BTe [P-3m1]
functional: rVV10
remark: without LO-TO splitting
top optical phonon: 975 cm⁻¹

Hf$_{2}$SiN [Immm]
functional: PBEsol
remark: without LO-TO splitting
top optical phonon: 577 cm⁻¹

Au$_{2}$ScLuO$_{6}$ [P2/m], constrained to the ScGaAu$_{2}$O$_{6}$ lattice
functional: PBEsol
remark: without LO-TO splitting
top optical phonon: 829 cm⁻¹

Pb$_{2}$SrF$_{6}$ [Immm]
functional: PBEsol
remark: without LO-TO splitting
top optical phonon: 320 cm⁻¹

Cu$_{2}$Lu$_{2}$Sr$_{2}$Se$_{3}$S$_{3}$ [Cm], uniaxial strain ∥ [010]: +1.5%
functional: r2SCAN
remark: without LO-TO splitting
top optical phonon: 287 cm⁻¹

YCa$_{2}$S$_{3}$ [P-3m1], uniaxial strain ∥ [0001]: +1.5%
functional: PET-OMat-S (machine-learned potential)
remark: without LO-TO splitting
top optical phonon: 292 cm⁻¹

PtSn$_{2}$HfS$_{8}$ [C2/m], (100) in-plane biaxial strain of -3%
functional: PET-OMAD-S (machine-learned potential)
remark: without LO-TO splitting
top optical phonon: 332 cm⁻¹

RhMn [Pm-3m]
functional: optPBE-vdW
remark: without LO-TO splitting
top optical phonon: 216 cm⁻¹